ordered Rb0.5K0.5Br0.5I0.5(110) surface [P4/mmm], 3.5 Å thick layer by PBE+D3(BJ) -> computed band-gap energy 4.03 eV
Ba2SrNb3O9 [P-3m1] by DFT-LDA (remark: doubtful: it includes the strain energy of another functional's geometry) -> enthalpy of mixing ΔH_mix from the Pm-3m end members SrNbO3 and BaNbO3 1.895 meV/atom
HfO2 [P42/nmc], (100) surface, 16.2 Å film by HSE06@PBE -> valence band maximum below the vacuum level 6.86 eV
Ga2AsSb [P3m1], neutral Ga interstitial, 36-atom cell by DFT (PBEsol) -> electronic density of states near the Fermi level (within about 0.4 eV) 0.189 states/eV per atom